First-principles data

CuIrNi4NbTe2 (C2/m) | r2SCAN+Gutzwiller | Gutzwiller mass enhancement m*/m 1.03 | Sommerfeld coefficient γ per formula unit in the Gutzwiller approximation 7.3 mJ/(mol K²) | RMS local magnetic moment along one axis on the most magnetic site (Gutzwiller approximation) 1.62 μB